DFT results

At the r²SCAN+rVV10 level, trigonal elemental selenium shows a theoretical E_gap of 1.1 eV. Experimentally, it has a band gap of 1.8 eV (0 K). According to HSE06, tetragonal Ac1 Al4 La3 O12 (space group #139) has a theoretical E_gap of 5.0 eV. According to r2SCAN, BaZr4Si2 (space group P4/mmm) has a theoretical E_gap of 0.0 eV. According to HSE06, orthorhombic Fe2 Rb1 S3 (space group #63) has a theoretical E_gap of 2.4 eV.